zinc blende SiGe, germanium–silicon divacancy (V_Ge–V_Si), an ordered alloy, charge -1, spin 1/2, about C1 symmetry, nucleus: Si with 3 Ge at 2.41 to 2.50 Å, 4.42 Å from the atom with the most spin by DFT-HSE06 (remark: the ground state is unsure; sensitive to the k-mesh; rough, as it's sensitive to the k-mesh; the isotropic part lacks core polarization) → ²⁹Si Fermi contact term -89.6 MHz, axial component b of the ²⁹Si hyperfine tensor (A∥ = a + 2b) -4.85 MHz